Relaxed structures from a DFT study of N on Si's site at the 90° Shockley partial in Si (Fd-3m)

They can include metastable forms and reference structures, such as a clean host or a free molecule. Learned potentials proposed many of the starting structures, and made any amorphous part.

The defect in the dipole's cell (NSi575, charge +1), relaxed in r2SCAN:
576
Lattice="18.8433 -18.9121 -0.0004 21.0148 18.9121 -0.0003 0 0 15.3992" pbc="T T T"
Si 23.084 -12.989 0.047
Si 18.673 -12.2 0.044
Si 25.256 -12.155 0.039
Si 11.932 -9.847 0.035
Si 18.642 -9.84 0
Si 14.171 -9.046 0.002
Si 9.706 -5.786 0.049
Si 30.723 5.797 0.048
Si 26.257 9.056 0.001
Si 21.786 9.851 0
Si 28.496 9.857 0.034
Si 15.171 12.159 0.038
Si 21.752 12.211 0.046
Si 21.007 -16.15 0.107
Si 16.554 -15.349 0.098
Si 16.457 -12.988 0.052
Si 7.475 -6.654 0.055
Si 9.695 -3.369 0.07
Si 31.761 -2.89 0.131
Si 5.061 -2.747 0.114
Si 35.356 2.756 0.113
Si 8.648 2.906 0.132
Si 30.74 3.378 0.069
Si 4.34 3.571 0.105
Si 32.953 6.665 0.053
Si 17.335 13.004 0.057
Si 23.968 12.997 0.053
Si 17.175 15.352 0.147
Si 23.864 15.359 0.1
Si 19.368 16.157 0.131
Si 37.936 -0.393 0.201
Si 2.477 0.405 0.2
Si 4.735 -0.39 0.267
Si 35.68 0.399 0.265
Si 31.355 -0.604 0.509
Si 9.089 0.625 0.535
Si 29.098 -0.556 1.429
Si 11.36 0.633 1.423
Si 28.481 -2.764 1.452
Si 15.745 -0.391 1.688
Si 22.415 -0.383 1.744
Si 18.008 0.397 1.748
Si 24.675 0.41 1.681
Si 26.397 -3.612 1.831
Si 13.151 -3.471 1.823
Si 19.909 -3.541 1.821
Si 15.453 -2.737 1.816
Si 22.148 -2.732 1.811
Si 18.286 2.746 1.812
Si 24.974 2.754 1.811
Si 11.776 2.915 1.784
Si 27.276 3.478 1.818
Si 13.989 3.606 1.801
Si 20.522 3.552 1.822
Si 14.05 5.946 1.846
Si 15.293 -9.84 1.931
Si 21.953 -9.841 1.922
Si 28.523 -9.775 1.875
Si 17.526 -9.055 1.918
Si 24.152 -9.034 1.912
Si 17.56 -6.691 1.874
Si 24.169 -6.694 1.872
Si 13.086 -5.852 1.88
Si 19.794 -5.9 1.865
Si 26.383 -5.942 1.851
Si 20.631 5.911 1.865
Si 27.342 5.861 1.877
Si 16.258 6.705 1.867
Si 22.864 6.701 1.874
Si 9.688 6.817 1.867
Si 16.281 9.049 1.913
Si 22.899 9.064 1.919
Si 25.131 9.846 1.931
Si 11.87 9.917 1.921
Si 18.477 9.854 1.921
Si 17.696 -16.141 2.03
Si 19.894 -15.346 2.024
Si 13.088 -13.023 1.984
Si 19.789 -12.99 1.975
Si 15.317 -12.212 1.971
Si 21.988 -12.194 1.967
Si 10.816 -9.024 1.961
Si 10.828 -6.619 1.962
Si 30.694 -6.639 1.955
Si 32.919 -6 1.965
Si 6.318 -5.885 1.986
Si 6.242 -3.512 2.025
Si 8.464 -2.646 2.032
Si 31.954 2.639 2.039
Si 5.441 2.775 2.041
Si 34.176 3.514 2.025
Si 7.568 3.671 2.045
Si 7.512 6.006 1.972
Si 29.599 6.628 1.96
Si 29.611 9.034 1.96
Si 18.438 12.208 1.971
Si 25.106 12.218 1.972
Si 20.635 13.004 1.977
Si 20.521 15.359 2.027
Si 22.721 16.154 2.031
Si 32.716 -3.694 2.097
Si 34.871 -2.774 2.093
Si 1.406 -0.396 2.119
Si 39.011 0.411 2.118
Si 34.609 -0.417 2.213
Si 5.805 0.427 2.214
Si 8.085 -0.307 2.394
Si 32.332 0.291 2.396
Si 12.374 -0.3 3.418
Si 28.036 0.308 3.426
Si 25.746 -0.39 3.581
Si 14.668 0.412 3.588
Si 16.557 -3.536 3.747
Si 23.206 -3.532 3.744
Si 18.822 -2.749 3.743
Si 25.426 -2.729 3.736
Si 12.026 -2.643 3.74
Si 19.085 -0.398 3.679
Si 21.341 0.411 3.677
Si 28.401 2.65 3.737
Si 14.996 2.757 3.717
Si 21.609 2.762 3.742
Si 17.22 3.541 3.741
Si 23.87 3.55 3.744
Si 10.773 3.763 3.735
Si 18.638 -9.841 3.849
Si 25.271 -9.768 3.841
Si 20.854 -9.048 3.838
Si 27.481 -8.959 3.798
Si 14.199 -6.666 3.809
Si 20.883 -6.69 3.794
Si 27.516 -6.605 3.793
Si 16.454 -5.9 3.795
Si 23.099 -5.888 3.787
Si 17.324 5.897 3.786
Si 23.972 5.912 3.793
Si 10.78 6.069 3.775
Si 19.539 6.7 3.795
Si 26.228 6.672 3.807
Si 12.994 6.757 3.771
Si 12.995 9.081 3.797
Si 19.571 9.059 3.84
Si 15.198 9.838 3.843
Si 21.786 9.851 3.849
Si 16.555 -15.35 3.946
Si 16.455 -12.99 3.901
Si 23.102 -12.967 3.897
Si 18.671 -12.201 3.893
Si 25.278 -12.117 3.889
Si 11.93 -9.85 3.885
Si 14.169 -9.048 3.852
Si 7.475 -6.655 3.905
Si 9.706 -5.786 3.899
Si 29.698 -5.682 3.897
Si 9.695 -3.369 3.92
Si 30.726 3.376 3.918
Si 30.719 5.794 3.896
Si 32.949 6.661 3.903
Si 26.257 9.055 3.851
Si 28.495 9.857 3.885
Si 15.163 12.169 3.9
Si 21.752 12.212 3.895
Si 17.336 12.998 3.902
Si 23.967 12.999 3.902
Si 23.863 15.359 3.948
Si 21.015 -16.14 3.956
Si 31.467 -3.095 4.03
Si 5.062 -2.746 3.963
Si 37.937 -0.394 4.047
Si 2.481 0.41 4.049
Si 35.36 2.753 3.96
Si 8.648 2.902 3.98
Si 4.35 3.585 3.955
Si 17.219 15.349 3.956
Si 19.398 16.161 3.954
N 29.834 -3.888 4.138
Si 4.737 -0.389 4.114
Si 35.678 0.397 4.114
Si 31.295 -0.732 4.339
Si 9.089 0.623 4.385
Si 29.062 -0.736 5.21
Si 11.36 0.633 5.274
Si 28.843 -3.093 5.429
Si 15.745 -0.391 5.538
Si 24.676 0.407 5.536
Si 26.549 -3.632 5.579
Si 22.415 -0.385 5.596
Si 18.009 0.397 5.598
Si 11.776 2.916 5.634
Si 13.989 3.607 5.65
Si 28.527 -9.784 5.717
Si 30.74 -6.757 5.719
Si 17.559 -6.691 5.725
Si 24.155 -6.703 5.716
Si 13.086 -5.852 5.73
Si 19.793 -5.9 5.715
Si 26.357 -5.946 5.697
Si 13.15 -3.47 5.673
Si 19.907 -3.542 5.673
Si 15.453 -2.737 5.666
Si 22.144 -2.734 5.661
Si 18.286 2.746 5.662
Si 24.972 2.751 5.662
Si 27.273 3.473 5.667
Si 20.522 3.552 5.672
Si 14.05 5.947 5.692
Si 20.631 5.911 5.715
Si 27.342 5.857 5.727
Si 16.259 6.705 5.716
Si 22.864 6.701 5.723
Si 9.687 6.81 5.709
Si 11.9 9.834 5.712
Si 13.086 -13.03 5.833
Si 19.787 -12.993 5.822
Si 15.314 -12.216 5.82
Si 21.985 -12.198 5.814
Si 15.292 -9.843 5.781
Si 21.949 -9.846 5.766
Si 17.525 -9.056 5.769
Si 10.815 -9.025 5.811
Si 24.145 -9.04 5.757
Si 10.828 -6.619 5.812
Si 32.928 -5.992 5.845
Si 6.317 -5.885 5.835
Si 7.51 6.001 5.818
Si 29.598 6.626 5.809
Si 16.282 9.047 5.761
Si 29.611 9.033 5.81
Si 22.898 9.064 5.769
Si 25.13 9.847 5.78
Si 18.477 9.854 5.77
Si 18.44 12.207 5.819
Si 25.106 12.219 5.821
Si 20.636 13.004 5.825
Si 17.695 -16.143 5.878
Si 19.892 -15.348 5.872
Si 32.812 -3.665 5.875
Si 6.241 -3.512 5.875
Si 34.948 -2.766 5.872
Si 8.464 -2.646 5.882
Si 31.953 2.614 5.859
Si 5.44 2.774 5.89
Si 34.172 3.505 5.868
Si 7.568 3.668 5.891
Si 20.519 15.359 5.871
Si 22.72 16.153 5.878
Si 1.406 -0.397 5.965
Si 39.01 0.409 5.964
Si 34.601 -0.423 6.054
Si 5.803 0.425 6.064
Si 8.084 -0.308 6.244
Si 32.301 0.252 6.197
Si 28.062 0.244 7.227
Si 12.374 -0.3 7.269
Si 25.767 -0.411 7.421
Si 14.669 0.412 7.438
Si 29.662 -3.76 7.548
Si 25.514 -2.756 7.506
Si 19.085 -0.398 7.529
Si 21.341 0.411 7.528
Si 27.425 -9.049 7.646
Si 20.888 -6.688 7.643
Si 27.436 -6.731 7.624
Si 16.453 -5.899 7.645
Si 23.104 -5.886 7.633
Si 16.555 -3.535 7.598
Si 23.263 -3.534 7.557
Si 18.819 -2.749 7.592
Si 12.027 -2.643 7.592
Si 28.413 2.608 7.556
Si 14.996 2.757 7.567
Si 21.608 2.762 7.593
Si 17.22 3.541 7.591
Si 23.87 3.548 7.593
Si 10.773 3.765 7.584
Si 17.324 5.897 7.636
Si 23.971 5.911 7.643
Si 10.779 6.072 7.623
Si 19.538 6.7 7.645
Si 12.996 6.755 7.621
Si 13 9.078 7.643
Si 16.456 -12.99 7.75
Si 23.083 -12.991 7.746
Si 18.672 -12.201 7.741
Si 25.256 -12.157 7.738
Si 11.93 -9.852 7.733
Si 18.641 -9.84 7.697
Si 25.228 -9.824 7.688
Si 14.169 -9.049 7.701
Si 20.858 -9.047 7.686
Si 14.198 -6.666 7.659
Si 29.659 -6.061 7.65
Si 9.706 -5.786 7.749
Si 30.721 5.781 7.739
Si 26.226 6.673 7.654
Si 19.571 9.058 7.69
Si 26.256 9.056 7.7
Si 15.203 9.829 7.694
Si 21.785 9.852 7.699
Si 28.495 9.857 7.734
Si 21.751 12.212 7.744
Si 21.006 -16.151 7.806
Si 16.553 -15.35 7.794
Si 7.474 -6.654 7.755
Si 9.694 -3.369 7.771
Si 31.784 -2.909 7.844
Si 5.06 -2.747 7.812
Si 35.356 2.753 7.806
Si 8.647 2.903 7.829
Si 30.734 3.357 7.75
Si 4.339 3.569 7.804
Si 32.949 6.658 7.751
Si 15.182 12.158 7.755
Si 17.346 13 7.753
Si 23.967 12.998 7.752
Si 17.215 15.35 7.795
Si 23.862 15.359 7.796
Si 19.396 16.159 7.8
Si 37.934 -0.395 7.892
Si 2.476 0.403 7.898
Si 4.735 -0.391 7.964
Si 35.674 0.397 7.954
Si 31.335 -0.629 8.224
Si 9.088 0.623 8.235
Si 29.069 -0.631 9.111
Si 11.36 0.634 9.123
Si 28.647 -2.906 9.439
Si 15.744 -0.387 9.39
Si 22.426 -0.387 9.44
Si 18.009 0.397 9.449
Si 24.688 0.397 9.372
Si 26.373 -5.93 9.539
Si 26.442 -3.594 9.482
Si 13.152 -3.47 9.525
Si 19.926 -3.541 9.508
Si 15.456 -2.735 9.518
Si 22.174 -2.737 9.481
Si 18.285 2.746 9.513
Si 24.98 2.743 9.504
Si 11.775 2.917 9.483
Si 27.284 3.459 9.494
Si 13.989 3.606 9.5
Si 20.521 3.551 9.523
Si 14.05 5.945 9.543
Si 15.297 -9.837 9.63
Si 21.947 -9.845 9.617
Si 28.522 -9.799 9.568
Si 17.529 -9.052 9.617
Si 24.143 -9.039 9.607
Si 30.746 -6.798 9.584
Si 17.562 -6.689 9.573
Si 24.167 -6.696 9.562
Si 13.087 -5.852 9.58
Si 19.797 -5.898 9.562
Si 27.345 5.847 9.564
Si 20.629 5.911 9.567
Si 16.259 6.702 9.568
Si 22.863 6.701 9.573
Si 9.685 6.798 9.562
Si 16.283 9.044 9.614
Si 22.896 9.065 9.62
Si 11.906 9.803 9.576
Si 25.13 9.845 9.631
Si 18.477 9.854 9.621
Si 17.692 -16.143 9.727
Si 19.89 -15.35 9.722
Si 13.093 -13.017 9.682
Si 19.785 -12.994 9.673
Si 15.32 -12.208 9.669
Si 21.983 -12.199 9.664
Si 10.816 -9.026 9.659
Si 10.828 -6.62 9.662
Si 32.923 -5.991 9.68
Si 6.316 -5.886 9.686
Si 6.237 -3.513 9.726
Si 34.989 -2.762 9.744
Si 8.461 -2.647 9.733
Si 31.962 2.656 9.72
Si 5.436 2.769 9.74
Si 34.182 3.523 9.718
Si 7.565 3.661 9.742
Si 7.507 5.992 9.669
Si 29.6 6.62 9.652
Si 29.612 9.029 9.657
Si 18.443 12.208 9.672
Si 25.104 12.218 9.672
Si 20.638 13.003 9.677
Si 20.518 15.359 9.721
Si 22.718 16.151 9.728
Si 32.868 -3.662 9.754
Si 1.402 -0.401 9.815
Si 39.007 0.408 9.812
Si 34.62 -0.416 9.909
Si 5.801 0.422 9.914
Si 8.084 -0.308 10.094
Si 32.343 0.32 10.072
Si 12.373 -0.298 11.119
Si 28.05 0.321 11.095
Si 25.761 -0.396 11.279
Si 14.667 0.418 11.291
Si 29.665 -3.756 11.379
Si 16.569 -3.535 11.445
Si 23.207 -3.531 11.428
Si 18.841 -2.749 11.436
Si 25.424 -2.737 11.39
Si 12.026 -2.642 11.44
Si 19.091 -0.398 11.378
Si 21.347 0.407 11.373
Si 28.405 2.658 11.424
Si 14.992 2.765 11.423
Si 21.613 2.758 11.44
Si 17.219 3.541 11.442
Si 23.875 3.545 11.436
Si 10.772 3.761 11.436
Si 18.639 -9.841 11.548
Si 25.225 -9.826 11.537
Si 27.422 -9.051 11.494
Si 20.854 -9.048 11.537
Si 14.202 -6.664 11.509
Si 20.887 -6.69 11.492
Si 27.427 -6.732 11.469
Si 29.646 -6.057 11.487
Si 16.458 -5.898 11.494
Si 23.101 -5.887 11.48
Si 17.322 5.895 11.488
Si 23.973 5.909 11.489
Si 10.779 6.066 11.476
Si 12.998 6.742 11.479
Si 19.536 6.701 11.497
Si 26.231 6.662 11.499
Si 26.259 9.049 11.548
Si 13.003 9.06 11.505
Si 19.568 9.06 11.543
Si 15.2 9.83 11.544
Si 16.556 -15.349 11.645
Si 16.457 -12.988 11.6
Si 23.081 -12.992 11.596
Si 18.672 -12.201 11.592
Si 25.254 -12.159 11.588
Si 11.933 -9.847 11.584
Si 14.173 -9.046 11.551
Si 7.475 -6.657 11.604
Si 9.705 -5.787 11.599
Si 9.694 -3.369 11.62
Si 30.733 3.382 11.609
Si 30.722 5.797 11.593
Si 32.953 6.665 11.601
Si 21.783 9.852 11.551
Si 28.496 9.853 11.582
Si 15.173 12.163 11.597
Si 21.751 12.213 11.597
Si 17.343 13 11.604
Si 23.966 12.998 11.604
Si 21.003 -16.152 11.656
Si 31.78 -2.891 11.68
Si 5.053 -2.749 11.665
Si 37.942 -0.395 11.748
Si 2.473 0.401 11.748
Si 35.359 2.758 11.658
Si 8.646 2.9 11.68
Si 4.337 3.567 11.655
Si 17.24 15.351 11.662
Si 23.852 15.358 11.652
Si 19.413 16.16 11.662
Si 4.732 -0.392 11.815
Si 35.685 0.402 11.809
Si 31.345 -0.61 12.062
Si 9.088 0.621 12.086
Si 29.078 -0.613 12.946
Si 11.36 0.634 12.975
Si 28.628 -2.886 13.245
Si 15.746 -0.39 13.236
Si 24.682 0.411 13.225
Si 26.431 -3.594 13.322
Si 22.421 -0.382 13.297
Si 18.01 0.396 13.296
Si 11.774 2.917 13.337
Si 28.52 -9.795 13.418
Si 30.739 -6.787 13.427
Si 17.564 -6.688 13.425
Si 24.163 -6.696 13.411
Si 13.087 -5.851 13.429
Si 19.8 -5.899 13.415
Si 26.367 -5.93 13.386
Si 13.154 -3.47 13.371
Si 19.917 -3.541 13.377
Si 15.459 -2.737 13.362
Si 22.16 -2.73 13.357
Si 18.287 2.745 13.361
Si 24.975 2.755 13.359
Si 27.275 3.477 13.358
Si 13.985 3.616 13.361
Si 20.524 3.55 13.369
Si 20.632 5.909 13.414
Si 27.343 5.861 13.427
Si 14.043 5.961 13.414
Si 16.257 6.703 13.419
Si 22.865 6.699 13.421
Si 9.684 6.801 13.413
Si 11.902 9.812 13.427
Si 13.094 -13.014 13.533
Si 19.785 -12.993 13.524
Si 15.321 -12.207 13.52
Si 21.984 -12.198 13.515
Si 15.298 -9.836 13.481
Si 21.947 -9.844 13.467
Si 17.53 -9.052 13.469
Si 10.817 -9.024 13.51
Si 24.143 -9.039 13.456
Si 10.829 -6.618 13.511
Si 32.918 -5.987 13.524
Si 6.318 -5.887 13.535
Si 7.506 5.994 13.519
Si 29.601 6.626 13.508
Si 16.279 9.044 13.465
Si 29.612 9.033 13.51
Si 22.899 9.063 13.468
Si 25.132 9.843 13.478
Si 18.473 9.856 13.475
Si 18.438 12.211 13.525
Si 25.106 12.216 13.521
Si 20.634 13.004 13.53
Si 17.692 -16.143 13.58
Si 19.89 -15.349 13.574
Si 32.854 -3.656 13.597
Si 6.239 -3.513 13.574
Si 34.979 -2.762 13.597
Si 8.462 -2.647 13.582
Si 31.963 2.665 13.572
Si 5.437 2.77 13.59
Si 34.185 3.526 13.571
Si 7.566 3.663 13.593
Si 20.504 15.358 13.593
Si 22.709 16.15 13.591
Si 1.403 -0.4 13.669
Si 39.009 0.409 13.668
Si 34.623 -0.415 13.759
Si 5.801 0.423 13.763
Si 8.083 -0.308 13.945
Si 32.345 0.329 13.919
Si 28.054 0.327 14.926
Si 12.375 -0.301 14.968
Si 25.764 -0.378 15.131
Si 14.669 0.411 15.138
Si 29.658 -3.758 15.179
Si 25.456 -2.717 15.238
Si 19.085 -0.397 15.228
Si 21.339 0.411 15.225
Si 27.423 -9.046 15.345
Si 20.891 -6.688 15.347
Si 27.423 -6.726 15.317
Si 29.639 -6.052 15.341
Si 16.455 -5.899 15.343
Si 23.11 -5.888 15.336
Si 16.557 -3.535 15.296
Si 23.222 -3.533 15.297
Si 18.821 -2.748 15.292
Si 12.028 -2.644 15.289
Si 28.412 2.666 15.283
Si 14.997 2.755 15.268
Si 21.61 2.762 15.291
Si 17.221 3.54 15.291
Si 23.871 3.55 15.292
Si 10.773 3.769 15.288
Si 17.325 5.897 15.337
Si 23.972 5.912 15.342
Si 10.777 6.076 15.33
Si 19.539 6.699 15.345
Si 12.984 6.787 15.347
Si 25.226 -9.821 15.387
Si 20.859 -9.047 15.39
Si 14.2 -6.665 15.358
Si 26.227 6.673 15.356
Si 12.977 9.122 15.389
Si 19.571 9.058 15.39
Si 15.195 9.832 15.394
